First-principles data

When intermetallic Sr2CdPb (Fm-3m) is calculated with r2SCAN, the E_f is -0.59 eV per atom.
When CoGa (B2, Pm-3m) is measured, the formation enthalpy is -71 kJ/mol. We ran r2SCAN on B2 CoGa (Pm-3m) (no spin) and found that its E_f is -0.16 eV per atom.
We ran r2SCAN on Ca2Zn2TiN4 (R-3m) and found that its E_f is -0.95 eV per atom.
As measured, TiO2 (rutile, P42/mnm) has a formation enthalpy of -944.75 kJ/mol (298 K). When TiO2 (titanium dioxide) (Pmmn) is calculated with r2SCAN, the E_f is -3.26 eV per atom.
We ran r2SCAN on intermetallic Ca4AuHg3 (P4/mmm) and found that its E_f is -0.65 eV per atom.
When ordered MnTe0.75Se0.25 (I-42m) is calculated with r2SCAN, the E_f is -0.67 eV per atom.
When the yttrium silver bismuth selenide YAg2BiSe4 (C2/m) is calculated with r2SCAN+rVV10, the E_f is -0.86 eV per atom.
When intermetallic Mn3Os (P1) is calculated with r2SCAN, the E_f is -0.09 eV per atom.
We ran r2SCAN on RbMgBe2F7 (R-3m) and found that its E_f is -3.49 eV per atom.
We ran r2SCAN on the europium lutetium oxide EuLu2O4 (Pnma) and found that its E_f is -3.62 eV per atom.
When Mn3Si2O5(OH)4 (P31m) is calculated with r2SCAN+U+rVV10, the E_f is -2.07 eV per atom.
When Hf9Os3IrSi (P63/mmc) is calculated with r2SCAN, the E_f is -0.60 eV per atom.
When the potassium platinum germanide KPt4Ge2 (R-3m) (nonmagnetic calculation) is calculated with r2SCAN, the E_f is -0.45 eV per atom.
We ran PBE on Tm2O2S (thulium oxysulfide) (P-3m1) and found that its E_f is -3.24 eV per atom.
When intermetallic BaAu3 (Pm-3m) is calculated with PBE, the E_f is -0.28 eV per atom.
We ran r2SCAN on the barium iron silicide BaFeSi (P63/mmc) and found that its E_f is -0.10 eV per atom.
As measured, MnCl2 (R-3m) has a formation enthalpy of -112 kcal/mol (298 K). We ran r2SCAN on scacchite (manganese chloride) (R-3m) and found that its E_f is -1.62 eV per atom.
We ran r2SCAN+U on the nickel iridium oxide Ni3IrO6 (R3) and found that its E_f is -1.07 eV per atom.
When the cobalt chromium chloride Co2CrCl7 (Cmcm) is calculated with PBE, the E_f is -0.81 eV per atom.
When Ca2HgTeO6 (P-1) is calculated with r2SCAN, the E_f is -1.96 eV per atom.
When CuS2 (copper disulfide) (Pnnm) is calculated with PBE, the E_f is -0.10 eV per atom.
Experiment gives MnF3 (C2/c) a formation enthalpy of -1071 kJ/mol (298.15 K). We ran r2SCAN+U on MnF3 (Immm) and found that its E_f is -2.66 eV per atom.
When MgIn2S4 (magnesium indium sulfide) (I-4) is calculated with r2SCAN, the E_f is -1.01 eV per atom.
We ran r2SCAN+rVV10 on the silver manganese indium telluride AgMn2InTe4 (I-42m) and found that its E_f is -0.43 eV per atom.
We ran r2SCAN+U on the barium iron aluminum oxide BaFeAlO4 (C2) and found that its E_f is -2.77 eV per atom.
When KLa2CuTe6 (C2/c) is calculated with r2SCAN+rVV10, the E_f is -1.19 eV per atom.
We ran r2SCAN on Co5H (C2221) and found that its E_f is 0.05 eV per atom.
When Cs4Tc2TeCl10 (I4/mmm) is calculated with r2SCAN+rVV10, the E_f is -1.61 eV per atom.
When ScCoH4 (Cmcm) (no spin) is calculated with r2SCAN, the E_f is -0.39 eV per atom.
When V2BO4 (Imm2) is calculated with PBE, the E_f is -2.17 eV per atom.
When the nickel zirconium telluride Ni5Zr3Te6 (P3) is calculated with r2SCAN+rVV10, the E_f is -0.65 eV per atom.
We ran r2SCAN on the rubidium lithium selenide RbLiSe (P4/nmm) and found that its E_f is -1.38 eV per atom.